DFT results

With PBEsol on r2SCAN geometries, we obtain for vacancy-mediated nickel diffusion in hexagonal Re (space group P6_3/mmc, no. 194) (replacing rhenium, with a rhenium-site vacancy as its partner) (remark: the same calculation in r2SCAN missed its lab check on differences between solutes) an Ea for diffusion, equilibrium cv of 5.34 eV and an extrinsic diffusion activation energy (fixed vacancy concentration) of 1.85 eV.
Calculations on tris(acetylacetonato)ruthenium adsorbed on amorphous WO3 with 4.1 × 10¹⁴ OH/cm² (model of W native oxide) (lateral cell area 1.46 nm², under 10 Pa of gas) with transition-state theory on HSE06-D3(BJ)//r2SCAN+rVV10 (remark: not checked against measurements; one patch of a glass that a learned potential made) yield a base-10 logarithm of the equilibrium fractional coverage of the intact adsorbate at 250 °C, without reactions of -2.6.
Calculations on Sn-doped InGaZnO4 (R3m, 11.1% of Ga sites substituted, 1.4×10²¹ cm⁻³) (ordered uncharged dopants in a crystal with separate gallium and zinc layers, r2SCAN-optimized lattice of the undoped material, spin-orbit effects ignored) with DFT (r2SCAN) (remark: not checked against measurements) yield a Fermi energy measured from the bottom of the conduction band for rigid filling of the undoped host bands with as many electrons of 1.338 eV and a DOS at the Fermi level in the rigid-band approximation (undoped host, same electron density) of 2.1e+21 per eV per cm³.
With HSE06 on r2SCAN geometries, we obtain for a Zn atom (bonded to 4 O; 3.48 Å from the defect) at interstitial H (charge +1; as a hydroxyl; nearest metals Zn at 2.5 Å, In at 2.5 Å, In at 2.6 Å, Ga at 2.7 Å and In at 3.1 Å) in amorphous indium gallium zinc oxide with an atomic ratio of In:Ga:Zn = 2:1:1 (remark: such values missed their lab check; a learned potential made the glass) an electric quadrupole interaction constant C_Q(⁶⁷Zn) of -25.7 MHz.
Calculations on the gas-phase reaction Si(CH3)3(NHSi(CH3)3) + C6H5OH → Si(CH3)3(OC6H5) + Si(CH3)3(NH2) (second reactant: a molecular model of a phenolic hydroxyl; surface modeled: an oxidised carbon mask, or a resist) with ωB97M-V//ωB97X-D3(BJ) (remark: not checked against measurements; part of the path wasn't followed, so the barrier may be higher) yield an enthalpy barrier at 298 K with respect to the free reactants on the singlet potential energy surface of 77.0 kJ/mol.
With ωB97M-V//ωB97X-D3(BJ), we obtain for the gas-phase dissociative ionization e⁻ + Ru(allyl)Br(CO)3 → Ru(allyl)(CO)3⁺ + Br + 2 e⁻ (remark: not checked against measurements) a thermochemical threshold at 0 K of 9.60 eV.
With scalar-relativistic LDA, we obtain for the isolated neutral Sc–Sr diatomic system (lowest-lying state found, classical elastic scattering, repulsive part of the interaction, vs. relative kinetic energy) (remark: not checked against measurements) a momentum-transport cross section for collisions at 100 eV of 4.22 Å², a momentum-transport cross section for collisions at 300 eV of 2.51 Å², a momentum-transport cross section for collisions at 1000 eV of 1.27 Å² and a momentum-transport cross section for collisions at 3000 eV of 0.613 Å².
With harmonic transition-state theory on optB88-vdW//rev-vdW-DF2, we obtain for the loss of one H atom from adsorbed CoH(PF3) to the Al/Co-terminated CoAl(110) surface, leaving Co(PF3)* and H* (remark: the same calculation in rev-vdW-DF2 missed its lab check on barriers; the program warned about an electronic state) a log10 of the backward rate constant in site⁻¹ s⁻¹ at 300 °C and unit coverages of 11.4.
Calculations on an N atom (bonded to 2 H and C, and to Hf of the surface; donating an H bond to O) of intact adsorbed aniline on aminated m-HfO2(001) with 3.8 bridging NH2/nm² and 3.8 bridging OH/nm² (surface coverage 0.95 nm⁻²) with PBEsol ΔSCF on r2SCAN+rVV10 geometries (remark: not checked against measurements; the surface is metastable, as it has a lower form) yield a ΔEB(N 1s) relative to N bound to 2 H and C in aniline vapor of -0.91 eV.
With LAK on r2SCAN geometries, we obtain for an In atom (neighbours O at 2.08, 2.13, 2.13, 2.17, 2.34 and 2.50 Å; nearest metal Ga at 2.88 Å; 5.6 Å from the defect) at an O vacancy (charge +1; the missing O was bonded to 1 In, 1 Ga and 1 Zn; nearest metals In at 2.1 Å, Zn at 2.2 Å, Ga at 2.5 Å, Zn at 3.4 Å and Zn at 3.5 Å) in amorphous indium gallium zinc oxide with an atomic ratio of In:Ga:Zn = 2:1:2 (remark: not checked against measurements; a learned potential made the glass; it may ionize in a larger cell; the isotropic part lacks core polarization; this form is never the stable one in HSE06) a ¹¹⁵In Fermi contact hyperfine coupling of 88.0 MHz, a ¹¹⁵In hyperfine coupling tensor principal component (smallest in magnitude) of 86.0 MHz, an intermediate-magnitude principal value of the ¹¹⁵In hyperfine tensor of 86.0 MHz and a principal ¹¹⁵In hyperfine coupling constant of greatest magnitude of 93.0 MHz.
With PBE0-D3(BJ), we obtain for the gas-phase reaction Ti(CH3)2Cp2 → Ti(CH3)2Cp + Cp (remark: not checked against measurements) an enthalpy of reaction at 298 K of 310.1 kJ/mol and a reaction entropy change, ΔSr, at 298 K and 1 bar of 259 J/(mol K).
Calculations on pseudomorphic Ag on Pt(100) with r2SCAN+rVV10 yield a biaxial misfit strain relative to the film's own fcc (100) plane (tensile positive) of -3.7 %.
Calculations on the etch step (*Si)SiHF2 → *SiF + SiHF(g) (SiHF leaving) on Si(111), with one H on each top Si atom (1.15 nm² cell) with r2SCAN+rVV10 (remark: this method missed its lab check on desorption) yield a reaction energy with the separated products as the final state of 2.95 eV.
With r2SCAN with spin–orbit coupling, we obtain for NaAuIn2 (space group Cmcm) (r2SCAN structure, axes a < c < b) a ballistic conductance per unit area across the (111) plane of 0.410 ×10¹⁵ S/m².
Calculations on dissolved Ru in trigonal V2N (space group P-31m, no. 162) (chemical potentials bounded by the elemental phases or spontaneous vacancy formation, competing compounds not considered) with DFT (r2SCAN) (remark: not checked against measurements) yield an equilibrium interstitial diffusion activation energy Q in the V-rich limit, measured from its lowest-energy site of 4.75 eV and an equilibrium interstitial diffusion activation energy Q in the N-rich limit, measured from its lowest-energy site of 6.39 eV.
Calculations on a free-standing 0.79 nm diameter [111] nanowire of TiN (space group Fm-3m) (38 atoms per repeat, as Ti19N19, 300 K, current along the wire) with PBEsol on rescaled r2SCAN geometries (remark: not checked against measurements; the k-mesh may miscount a channel) yield a ballistic conductance of 2.07 G₀, a ballistic electrical conductance divided by cross-section area of 0.331 ×10¹⁵ S/m², a (G_bal/A)/(G_bal/A)_bulk of 0.248, a bulk-normalized conductivity (CRTA, same τ as bulk) of 0.0494 and a majority-spin fraction of the ballistic conductance of 87 %.
With r2SCAN+rVV10, we obtain for the reaction 1/2 F2(g) → F(surface) on initially bare diamond(100), with symmetric dimers (2×1), after adsorbing 23.7 F per nm² (1.01 nm² cell) (remark: this method missed its lab check on metals; a rebuilt layer, which a real surface needn't reach; r2SCAN+rVV10's magnetism here may be an artefact) an average ΔE of reaction over the coverage range from zero to the present coverage of -3.12 eV and a coverage-averaged reaction energy, 19.8 nm⁻² → this coverage of -2.84 eV.
With r2SCAN with HSE06 band edges, we obtain for bromine substituting for arsenic in cubic GaAs (remark: a further charge may be stable) a maximum stable charge state of 2 e and a minimum stable charge q_min of 0.00 e.
With HSE06 on r2SCAN geometries, we obtain for an O atom (bonded to 3 Ga; 3.67 Å from the defect) at an O vacancy holding one H (charge -1; as H on metal; the missing O was bonded to 3 Ga; nearest metals Ga at 1.6 Å, Ga at 1.6 Å, Ga at 2.1 Å, Ga at 3.3 Å and Ga at 3.4 Å) in Ga2O3 in the amorphous state (remark: such values missed their lab check; a learned potential made the glass; metals trap two of the electrons, and in HSE06 such forms are almost never as stable as charge +1) a C_Q (e²qQ/h) of ¹⁷O of 6.14 MHz.
Calculations on an ordered monolayer of the thiol C2H6S (R-SH → RS* + ½ H2, R = ethyl) on bare Cu(111) (3.64 molecules per nm², 1 per cell) with r2SCAN+rVV10 on rev-vdW-DF2 geometries (remark: not checked against measurements; without the metal adatoms that real thiolates bind) yield an energy change per molecule on reaction of the gas with the uncoated surface (negative if energy is released) of -1.42 eV.
With HSE06-D3(BJ)//r2SCAN+rVV10, we obtain for the reaction [C2H3O2]* + Hf(MeCp)2Me(OMe) → Me* + [C2H3O2]Hf(MeCp)2(OMe) (Hf(MeCp)2Me(OMe) = methoxo(methyl)bis(methylcyclopentadienyl)hafnium) at a full inhibitor layer of acetic acid (bound by AcOH + OH* → C2H3O2* + H2O; 3.4 per nm²), less one molecule per cell, on amorphous SiO2 with 4.1 OH per nm² (1.45 nm² cell) (remark: not checked against measurements; one patch of a glass that a learned potential made; the separated products may be too high; the slab has a lower form) an overall energy change of reaction from isolated reactants to isolated products of -0.61 eV.
Calculations on randomly placed interstitial H atoms in hexagonal Ru (space group P6_3/mmc, no. 194) (12.0 for every 100 atomic sites of the perfect crystal) with DFT (PBEsol) yield an atomic RMSD from ideal lattice sites of 0.04 Å, a largest principal strain against the perfect crystal at equal volume (in any cell, uncertain by up to 2 points) of 0.1 % and an average number of ruthenium atoms coordinating an interstitial of 6.
Calculations on the isolated neutral Be–Nb diatomic system (lowest electronic state found, head-on collision, vs. center-of-mass energy) with scalar-relativistic MP2 (remark: not checked against measurements) yield a minimum approach distance at an energy of 1000 eV of 0.3512 Å and a minimum approach distance at an energy of 3000 eV of 0.2084 Å.
With hybrid DFT (HSE06), we obtain for V_O with added H near the a-SiO2/a-InGaZnO4 interface (in the amorphous InGaZnO4, 6.4 Å away from interface 1) (remark: one site in one model; one charge is only metastable; the glass itself may hold the carrier; the passivant doesn't stay bonded at the defect; includes a wider rearrangement of the stack; an unsure charge correction; this method missed its lab check) an Et − Ev (+3/+1), a-InGaZnO4 of 3.07 eV.
Calculations on C15 LaRh2 (space group Fd-3m, no. 227) (geometry optimized at the r²SCAN level) with hybrid DFT (HSE06) yield a mean Fermi velocity vF of 6.04 ×10⁵ m/s.
With rev-vdW-DF2, we obtain for Mo(NH2)(CO)4* on the Mo/N-terminated β-Mo2N(001) surface a net charge of the adsorbed species by Bader analysis of -2.05 e, a work function shift on adsorption at 1 adsorbate per 1.62 nm² of 0.58 eV and a highest harmonic wavenumber of the adsorbate of 3426 cm⁻¹.
With harmonic transition-state theory on optB88-vdW//rev-vdW-DF2, we obtain for dissociation of adsorbed SiI3OC(CH3)(CHC(CH3)(O)) into adsorbed acetylacetonate (acac) and adsorbed SiI3 on the Co/Si-terminated (100) surface of CoSi (acac: acetylacetonate) (remark: the same calculation in rev-vdW-DF2 missed its lab check on barriers; only an estimate, as no saddle converged; further bonds break past the saddle) a log10 of the backward rate constant in site⁻¹ s⁻¹ at 300 °C and unit coverages of -1.7 and a log10 γ at 300 °C, γ = reaction probability per gas-surface collision of 0.0.
With optB86b-vdW, we obtain for a parallel bilayer of MoS2 sliding from AbA BcB to AbA CaC stacking (under a vertical pressure of 8 GPa, sites lettered from the bottom, anions in capitals) (remark: not checked against measurements) an in-plane lattice parameter a constrained to the monolayer value of 3.161 Å, a shift in the vacuum electrostatic potential step, Δ(V_above − V_below) of 284.0 mV, a magnitude of ΔP_2D/2 on switching (out-of-plane dipole per unit area) of 1.257 pC/m, a 2D elastic tensor component C11 of one layer of 138.8 N/m and a 2D elastic tensor component C12 of one layer of 32.5 N/m.
Calculations on an extra Sc atom in hydrogenated amorphous silicon carbonitride (SiCN:H) with 39% H (charge +2, mean over cells' lowest sites) with DFT (r2SCAN) (remark: the glass is a bond-switching model) yield a QB(Sc) of 1.71 e and a total magnetization of 1 Bohr magnetons.
With LAK + Boltzmann transport with a constant relaxation time, we obtain for cubic CsTe2O6 (space group Fd-3m, no. 227) (geometry optimized at the r²SCAN level) (remark: the same calculation in r2SCAN missed its lab check on Hall coefficients for a constant mean free path; its Fermi surface is small, so slight doping could change this greatly; the mean Hall coefficient's sign depends on the scattering that is assumed) a normal Hall coefficient at 295 K (low field, negative for n-type conduction) of -13.3 ×10⁻¹⁰ m³/C.
With r2SCAN+rVV10 with HSE06 band edges, we obtain for interstitial H in In3AlAs4 (space group P-43m) (an ordered alloy) (remark: a lower state may be missing) a maximum stable charge state of 1 e and a minimum stable charge q_min of -1 e.
Calculations on polar o-ZrO2 with 9.38% of the cations replaced by Pb and 4.69% of the O sites left vacant as compensation (cell and ions relaxed to zero stress, single Zr29Pb3O61 SQS cell, single-domain state, 1 along the long axis, 3 along P measured from the fluorite phase) with DFT (r2SCAN) (remark: not checked against measurements) yield a C11 of 276 GPa, a C22 of 281 GPa, a C33 of 303 GPa, a C23 of 90 GPa, a C13 of 79 GPa and a C12 of 97 GPa.